DFT results

With SevenNet-l3i5 (machine-learned potential), we obtain for Co5Ni3Pt2 [Amm2] a polycrystalline shear modulus in the Voigt-Reuss-Hill approximation of 63.24 GPa, a VRH Young's modulus of 172.6 GPa, a Voigt-Reuss-Hill Poisson ratio ν_VRH of 0.364, a polycrystalline longitudinal elastic wave velocity vl of 4.992 km s⁻¹, a transverse sound velocity vt of the polycrystalline aggregate of 2.306 km s⁻¹ and a ΘD (elastic) of 337.6 K.
With PET-OMat-S (machine-learned potential), we obtain for Au2Ge [Fm-3m] a polycrystalline shear modulus in the Voigt-Reuss-Hill approximation of 26.53 GPa, a VRH Young's modulus of 72.67 GPa, an elastic tensor component C11 of 125.3 GPa, an elastic tensor component C12 of 76.57 GPa, an elastic tensor component C44 of 28.07 GPa and a Voigt-Reuss-Hill Poisson ratio ν_VRH of 0.369.
With SevenNet-l3i5+D3(BJ) (machine-learned potential), we obtain for MnPtO₄ [C2/m] a polycrystalline shear modulus in the Voigt-Reuss-Hill approximation of 40.17 GPa, a VRH Young's modulus of 99.04 GPa and a Voigt-Reuss-Hill Poisson ratio ν_VRH of 0.233.
Calculations on Y2PdMn3Ga4 [P-4m2] with PET-OMat-S (machine-learned potential) yield a polycrystalline shear modulus in the Voigt-Reuss-Hill approximation of 25.13 GPa, a VRH Young's modulus of 65.82 GPa, an elastic tensor component C11 of 75.92 GPa, an elastic tensor component C12 of 54.28 GPa, an elastic tensor component C13 of 45.62 GPa and an elastic tensor component C33 of 76.71 GPa.